First-principles data

r2SCAN-D4//ωB97X-D3(BJ) gives the electron-induced dipolar dissociation of gaseous MoH(CO)3 into H⁻ and Mo(CO)3⁺ (remark: not checked against measurements) a thermochemical threshold energy at 0 K of 9.24 eV.
CCSD(T)//ωB97X-D3(BJ) predicts that the gas-phase electron-impact dissociative ionization Fe(OH) + e⁻ → Fe⁺ + OH + 2e⁻ (remark: not checked against measurements; a ground state's spin is unsure) has a thermochemical threshold energy at 0 K of 11.34 eV.
PBE0-D3(BJ)//ωB97X-D3(BJ) gives dissociative ionization of gaseous TeHI into TeI + H⁺ + 2 e⁻ by electron impact (remark: not checked against measurements) a thermochemical threshold energy at 0 K of 16.07 eV.
PBE0-D3(BJ)//ωB97X-D3(BJ) predicts that the gas-phase dissociative electron attachment e⁻ + OsO → Os⁻ + O (remark: not checked against measurements; a ground state's spin is unsure; lacks the spin-orbit correction) has a thermochemical threshold energy at 0 K of 4.03 eV.
r2SCAN-D4//ωB97X-D3(BJ) predicts that the gas-phase dissociative ionization e⁻ + HfCl4(CO) → HfCl4 + CO⁺ + 2 e⁻ (remark: not checked against measurements) has a thermochemical threshold energy at 0 K of 14.11 eV.
PBE0-D3(BJ)//ωB97X-D3(BJ) gives the gas-phase dissociative electron attachment e⁻ + Ga(iPr)2 → Ga(iPr) + iPr⁻ (remark: not checked against measurements) a thermochemical threshold energy at 0 K of 1.48 eV.
r2SCAN-D4//ωB97X-D3(BJ) predicts that the gas-phase dissociative ionization e⁻ + HfF(NMe2)3 → Hf(NMe2)3 + F⁺ + 2 e⁻ (remark: not checked against measurements) has a thermochemical threshold energy at 0 K of 24.57 eV.
ωB97M-V//ωB97X-D3(BJ) predicts that the gas-phase dissociative ionization e⁻ + RuCpEt(CO)2 → RuCpEt(CO) + CO⁺ + 2 e⁻ (remark: not checked against measurements) has a thermochemical threshold energy at 0 K of 15.59 eV.
ωB97M-V//ωB97X-D3(BJ) gives the gas-phase dissociative ionization e⁻ + Cu(acac)(NH3) → Cu(NH3)⁺ + acac + 2 e⁻ (acac: acetylacetonato) (remark: not checked against measurements) a thermochemical threshold energy at 0 K of 9.73 eV.
PBE0-D3(BJ)//ωB97X-D3(BJ) gives the dissociative attachment process e + SnCl(NH2)3 → Cl⁻ + Sn(NH2)3 in the gas phase (remark: not checked against measurements) a thermochemical threshold energy at 0 K of 0.33 eV.
r2SCAN-D4//ωB97X-D3(BJ) gives the gas-phase ion-pair formation e⁻ + AsCl2(OtBu) → AsCl2⁻ + OtBu⁺ (rearranged) + e⁻ (remark: not checked against measurements; a ground state's spin is unsure) a thermochemical threshold energy at 0 K of 7.26 eV.
ωB97M-V//ωB97X-D3(BJ) gives the gas-phase dissociative electron attachment e⁻ + SbCl2(OEt) → SbCl2 + OEt⁻ (remark: not checked against measurements) a thermochemical threshold energy at 0 K of 1.50 eV.
PBE0-D3(BJ)//ωB97X-D3(BJ) predicts that the gas-phase dissociative ionization e⁻ + OsF4 → OsF3 + F⁺ + 2 e⁻ (remark: not checked against measurements; a ground state's spin is unsure) has a thermochemical threshold energy at 0 K of 21.74 eV.
r2SCAN-D4//ωB97X-D3(BJ) gives the gas-phase DEA channel Si5H12 + e⁻ → Si(SiH3)3 + SiH3⁻ (remark: not checked against measurements) a thermochemical threshold energy at 0 K of 1.63 eV.
PBE0-D3(BJ)//ωB97X-D3(BJ) gives the gas-phase dissociative ionization e⁻ + Ti(OMe)4 → Ti(OMe)3⁺ + OCH3 + 2 e⁻ (remark: not checked against measurements) a thermochemical threshold energy at 0 K of 10.44 eV.
ωB97M-V//ωB97X-D3(BJ) gives the gas-phase electron-impact dissociative ionization CH2FCH2 + e⁻ → CH2⁺ + CH2F + 2e⁻ (parent molecule: 2-fluoroethyl radical) (remark: not checked against measurements) a thermochemical threshold energy at 0 K of 14.58 eV.